{"compound": "Ag₂RuSOF₄", "space_group": "Cm", "method": "r2SCAN+rVV10", "remark": "doubtful: the cell and its end members may not have kept one structure", "mixing energy relative to RuAg₂O₂F₄ and RuAg₂S₂F₄ in the C2/m structure [meV/atom]": 68.05}